DFT results

[r2SCAN ΔSCF on r2SCAN+rVV10 geometries] a-InGaZnO4 with OH coverage of 6.9 nm⁻², Si atom (bonded to H and 3 Cl, and to O of the surface) of intact adsorbed SiHCl3, adsorption density 0.86 nm⁻² (remark: its lab check passed, but had no case like this; one small patch, and a learned potential made the glass; the surface is metastable, as it has a lower form; at best metastable, as a reacted form is lower; a bond of the surface opens): core-level Si 2p3/2 binding energy (from the vacuum level of the adsorbate-free surface, calibrated to one measured line) = 107.28 eV
[PBEsol + Boltzmann transport] B32 LiZn (remark: the same calculation in r2SCAN missed its lab check): electron mean free path at 295 K, as ρλ over the phonon-limited resistivity = 11.8 nm, current-weighted electron mean free path at 295 K = 12.3 nm
[DD-r2SCAN] GaN, W_Ga, total magnetization (μB): 0 for q = +3, 1 for q = +2 (remark: such values missed their lab check): vertical emission energy if radiative (electron capture at charge +3) = 1.39 eV, vertical photoionization energy (electron release from charge +2) = 2.73 eV, vertical emission energy if radiative (hole capture at charge +2) = 0.96 eV, vertical photoionization energy (hole release from charge +3) = 2.30 eV
[r2SCAN+rVV10 with HSE06 band edges] tetragonal SnO, Au_Sn, under the most favourable growth conditions for the dopant, Δμ_Au = -0.32 eV and Δμ_Sn = 0 eV relative to the elemental phases (remark: an unsure finite-size correction; not converged with the cell's size; not checked against measurements): formation energy with Fermi level at valence band top (charge -1) = 3.07 eV, formation energy with Fermi level at valence band top (charge -2) = 3.26 eV, formation energy with Fermi level in mid gap = 2.93 eV
[RPBE + defect scattering theory] NiSi2 (No. 225), off-center O on the Si site (remark: not checked against measurements; the real crystal may never be dilute in its defects): residual resistivity in the dilute limit = 23.5 μΩ cm per at.%
[transition-state theory on r2SCAN+rVV10] β-Si3N4(0001) with 6.0 NH2 and 6.0 NH per nm², reaction N-H* + N-SiH2I* → (N)2SiH2* + HI (later ligand exchange; following N-H* + SiH2I2 → N-SiH2I* + HI; the grafted Si is bonded to one NH of the surface), 1.50 nm² cell (remark: this method missed its lab check on barriers; the products lie above the transition state): log10 of the rate constant of crossing the barrier in s⁻¹ (100 °C) = 1.4, log10 of the rate constant of crossing the barrier in s⁻¹ (200 °C) = 3.5, log10 of the rate constant of crossing the barrier in s⁻¹ (300 °C) = 4.9, log10 of the rate constant of crossing the barrier in s⁻¹ (400 °C) = 5.9
[LDA] wurtzite GaN alloyed with Be and Hf at 12.5% and 12.5% of the cation sites, respectively, fully relaxed Ga36Be6Hf6N48 supercell, one special quasi-random structure (remark: not checked against measurements): electromechanical coupling kt² = 9.5 %
[r2SCAN+rVV10] Bi adatom on free-standing 1L 1H-MoS2 with one V_Mo point defect, at its most stable site: distance from the sheet's mid-plane = 0.00 Å, Bader charge of Bi = 1.31 e, Hirshfeld moment of Bi = 0.02 μB, net spin moment = 1 μB, shortest Bi-S distance = 2.63 Å, shortest Bi-Mo distance = 3.25 Å
[HISS] F on O's site in amorphous Ga2O3, at an O site originally bonded to Ga at 1.79 Å, Ga at 1.86 Å, Ga at 1.98 Å (remark: a learned potential made the glass; not checked against measurements; one site in one model; the ion has left its site, so it's more like an interstitial near a neutral vacancy): transition level below conduction band (+1/-1) = 0.24 eV
[r2SCAN] amorphous In-Ga oxide (In:Ga = 1:1), Ga atom (bonded to 4 O; 3.83 Å from the defect) at interstitial H (charge -1; as H on metal; nearest metals In at 1.9 Å, In at 2.3 Å, In at 2.7 Å, In at 3.2 Å and Ga at 3.4 Å) (remark: such values missed their lab check; a learned potential made the glass; usually not the lowest form at this charge): quadrupole coupling C_Q of ⁷¹Ga = 13.6 MHz, field-gradient asymmetry η = 0.79
[ωB97M-V/SMD//B3LYP-D4] the first transition state in the aqueous cleavage of the Si-N bond of Si(OH)3-NH2 (a cluster model of silicon nitride) by water, no further explicit waters, etchant at 1 mol/L, associative path; at this point: Si-O forms and H transfer: Si-N Wiberg bond order (bond to the leaving group) = 0.52, intrinsic atomic orbital charge on the central Si = 1.90 e, intrinsic atomic orbital charge on the leaving N = -0.78 e, Si-O Wiberg bond order (forming bond) = 0.17
[LAK + Boltzmann transport with a constant mean free path] Pb2Bi2Te5 (P-3m1), r2SCAN structure (remark: not checked against measurements; without dispersion, so weakly bound layers or chains may lie too far apart; its Fermi surface is small, so slight doping could change this greatly; it has a gap, or nearly one, in some functional, so may be no metal): transverse orbital magnetoresistance Δρ/ρ (averaged over three axes, with field times mean free path at 100 T nm) = 20 %, transverse orbital magnetoresistance Δρ/ρ (averaged over three axes, with field times mean free path at 1000 T nm) = 430 %, longitudinal orbital magnetoresistance Δρ/ρ (averaged over three axes, with field times mean free path at 100 T nm) = 12 %, longitudinal orbital magnetoresistance Δρ/ρ (averaged over three axes, with field times mean free path at 1000 T nm) = 94 %
[RPBE//rev-vdW-DF2] Ir(CH2CHCHCH2)(ads) → Ir(CH2CHCCH2)(ads) + H(ads) on the Ir(111) surface: activation barrier from the adsorbed reactant = 1.35 eV
[r2SCAN+rVV10] unsupported 8-cation-layer ZrO2 (110) slab cleaved from the monoclinic P21/c phase, H2O adsorbed on both faces, 4 per 39 Å² on each (remark: this method missed its lab check): surface energy (mean of both faces, relative to the crystal and free H2O at 0 K) = -0.64 J/m2, energy change from the bare film (per H2O taken up, negative if favorable) = -1.413 eV
[r2SCAN+rVV10] (11-20)-oriented 180° domain wall in BeO with the wurtzite structure, armchair IDB, ε11 = ε22 = +4% (3 = polar axis) (remark: not checked against measurements): wall energy = 219.2 mJ/m², barrier for the whole wall to move one step = 249.2 mJ/m², field that removes the barrier for the whole wall to move at 0 K = 30 MV/cm, change in polarization across the wall = 227.7 μC/cm²
[r2SCAN] vacancy-compensated Be-doped Pca2₁ HfO2, Be on 3.12% of cation sites and vacancies on 1.56% of O sites, stress-free, single Hf31BeO63 special quasirandom structure, collective polarization reversal through the Pbcm intermediate with oxygen crossing the cation planes (remark: not checked against measurements): switching barrier = 184.3 meV per formula unit, energy of the reversed state relative to the start, with the dopants left in place = 15.7 meV per formula unit, spontaneous polarization (half the charge switched along c) = 71.5 μC/cm²
[ωB97M-V/C-PCM//B3LYP-D4] Ge-H oxidation of GeH(GeH3)2-H (Ge cluster model) by H2O2(aq), concerted oxidation with 3 additional explicit waters, etchant concentration 1 mol L⁻¹ (remark: this method missed its lab check; B3LYP-D4 and ωB97M-V disagree, so the saddle may be misplaced; probably too high, as this functional overestimates saddles with a long O-O bond; ωB97M-V's barriers for Ge and SiGe are far above those from measured etch rates): Gibbs energy barrier at 25 °C (largest rise from the reactants or any minimum reached first) = 172.5 kJ/mol, log10 of the Eyring rate per bond in s⁻¹ (25 °C, 1 mol/L of etchant) = -17.4
[PBEsol] supported In_2 cluster on a graphene sheet, most stable configuration found, no reaction with the surface (remark: the same calculation in r2SCAN+rVV10 missed its lab check): binding energy per atom against isolated adatoms (positive if bound) = 0.10 eV, energy to detach one atom as an isolated adatom = 0.20 eV, binding energy per atom against free atoms (positive if bound) = 1.06 eV
[transition-state theory on r2SCAN+rVV10] pristine TiN(100), reaction [C2H2N3]* + Ru(tmm)(CO)3 → [C2H2N3]Ru(tmm)(CO)2* + CO (Ru(tmm)(CO)3 = tricarbonyl(trimethylenemethane)ruthenium) at a full inhibitor layer of 1,2,4-triazole (bound by triazole → C2H2N3* + ½ H2; 5.6 per nm²), less one molecule per cell,, at a gas pressure of 10 Pa, in a 1.78 nm² simulation cell (remark: not checked against measurements; its electronic state is in doubt; with estimated vibrations): Arrhenius activation energy of the reaction from the adsorbed state (250 °C) = 1.66 eV, log10 of the prefactor of the reaction from the adsorbed state in s⁻¹ (250 °C) = 11.3, log10 of the rate constant of the reaction from the adsorbed state in s⁻¹ (250 °C) = -4.7, log10 of the reverse rate constant in s⁻¹ (250 °C) = 8.0, log10 of the reaction probability per collision (250 °C) = -13.9
[ωB97M-V//ωB97X-D3(BJ)] gaseous Si(SiMe3)Cl2, name: dichloro(trimethylsilyl)silicon (remark: not checked against measurements): vertical ionization energy = 7.53 eV, vertical electron affinity = 1.41 eV, adiabatic electron affinity = 2.24 eV, anion vertical detachment energy = 2.78 eV
[LAK ΔSCF on r2SCAN geometries] amorphous In-Zn oxide (In:Zn = 1:1), metal with a share of the trapped electrons at interstitial H (charge -1; with two electrons trapped on metals) (remark: not checked against measurements; a learned potential made the glass; some sites may ionize in a larger cell; most sites include a lasting rearrangement of the glass; most sites are probably less stable than at charge +1): scatter (1σ) of the core-level Zn 2p binding-energy shift (over 6 sites where that is Zn) = 0.24 eV
[r2SCAN+rVV10] a shorted capacitor of wurtzite Al0.67Sc0.33N (0001) between Zr(0001) electrodes, 8 cation planes thick, ordered alloy with zigzag chains of the rarer cation, hcp Zr strained to fit the film, single domain, planes counted from the interface that the polarization points away from (remark: not checked against measurements; an interface reacted): mean cation Bader charge in cation plane 1 = 1.45 e, mean cation Bader charge in cation plane 2 = 2.21 e, mean cation Bader charge in cation plane 3 = 2.23 e, mean cation Bader charge in cation plane 4 = 2.23 e, mean cation Bader charge in cation plane 5 = 2.23 e, mean cation Bader charge in cation plane 6 = 2.23 e
[HSE06-D3(BJ)] AlN(10-10) passivated with one NH2 group on every outermost Al and one H atom on every outermost N, band of the N-H stretch of hydrogen-bonded NH bonded to Al and Hf (one mode per cell) at the reacting site after the step N-H* + HfCl4 → N-HfCl3* + HCl, cell area 0.9 nm² (remark: not checked against measurements; the product may have lower forms): infrared intensity (per cell, field normal to the surface) = 11 km/mol
[HSE06 on r2SCAN geometries] amorphous indium-zinc oxide (2:1 In:Zn), In atom (bonded to 6 O; 3.81 Å from the defect) at an O vacancy (charge 0; the missing O was bonded to 3 In; nearest metals In at 1.7 Å, In at 1.8 Å, In at 2.8 Å, In at 3.3 Å and In at 3.7 Å) (remark: such values missed their lab check, which had only other elements; a learned potential made the glass): quadrupole coupling C_Q of ¹¹⁵In = -319 MHz
[LAK on r2SCAN geometries] amorphous phase of In-Ga-Zn-O with 3:1:1 cation stoichiometry, In atom (bonded to 6 O; to 5 O without the defect; 2.80 Å from the defect) at interstitial H (charge -1; as a hydroxyl; nearest metals In at 2.7 Å, In at 2.8 Å, In at 2.9 Å, In at 3.0 Å and Zn at 3.1 Å) (remark: such values missed their lab check, which had only other elements; a learned potential made the glass; metals trap two of the electrons, and in HSE06 such forms are almost never as stable as charge +1; includes a lasting rearrangement of the glass; the sign means little, as η is near 1): quadrupole coupling C_Q of ¹¹⁵In = 168 MHz
[r2SCAN+rVV10] non-crystalline SiO2 of normal mass density from a bond-switching simulation, reaction Si-O + HF → Si-F + H-O of one molecule with one Si-O bond, attack on the Si of an SiO4 unit at one 1.62 Å bond chosen for a low saddle point, leaving O shared by 2 Si with a bridging angle of 122° (remark: not checked against measurements; the glass is a bond-switching model): energy of the molecule beside the bond before it reacts (relative to the free gas and the empty glass) = -0.52 eV
[ωB97M-V//ωB97X-D3(BJ)] gaseous ScH2, name: scandium dihydride: Sc 4s share of the orbital emptied by vertical ionization = 41 %, Sc 3d share of the orbital emptied by vertical ionization = 40 %, share of the orbital emptied by vertical ionization that lies outside the free atoms' occupied shells = 19 %, root-mean-square radius of the orbital emptied by vertical ionization = 1.6 Å
[a collision-limit estimate on r2SCAN-D4//PBE0-D3(BJ)] gas-phase reaction Pt(OAc)2 → Pt(OAc) + OAc (remark: not checked against measurements): log10 of an upper bound on the high-pressure rate constant in s⁻¹ (200 °C) = -28.4, log10 of an upper bound on the high-pressure rate constant in s⁻¹ (300 °C) = -19.7, log10 of an upper bound on the high-pressure rate constant in s⁻¹ (400 °C) = -13.6
[r2SCAN+rVV10] H-passivated Si0.5Ge0.5(100)-2×1 (1 H/dimer atom) at an added O coverage of 1.6 atoms nm⁻², 1.23 nm² surface cell (remark: a rebuilt layer, which a real surface needn't reach; one random arrangement of the alloy; this method missed its lab check on level shifts): shift of the vacuum level from the unmodified surface (against the potential deep in the slab) = 0.05 eV
[r2SCAN+rVV10] HBr adsorbed on monolayer WS2 (freestanding), molecular adsorption, coverage 0.72 nm⁻²: deformation energy of the surface = 0.00 eV, deformation energy of the adsorbate = 0.00 eV, interaction energy of the deformed adsorbate and surface = -0.17 eV, nonlocal dispersion term of the adsorption energy = -0.11 eV, zero-point energy change on adsorption = 0.02 eV, highest harmonic wavenumber of the adsorbate = 2499 cm-1
[r2SCAN+rVV10] HfCp(NMe2)3 adsorbed on bare Ti(0001), coverage 0.84 per nm², reacted: split into HfC11H21N3 (on Ti) and 2 × H (on Ti), 2 C-H bonds opened (remark: this method missed its lab check; the slab's magnetism is unchecked; the slab's magnetism is probably much exaggerated; other products may be lower): reactive adsorption energy from the gas (negative if exothermic) = -5.58 eV
[harmonic transition-state theory on rev-vdW-DF2] CH3OH* → CH2OH* + H* on Rh(111) already carrying 6.0 × 10¹⁴ CO/cm², surface cell area 1.01 nm² (remark: this method missed its lab check on clean surfaces' barriers; any barrier to entering the layer is left out): log10 of the reaction probability per collision from the gas (300 °C, if the layer doesn't block it) = -0.5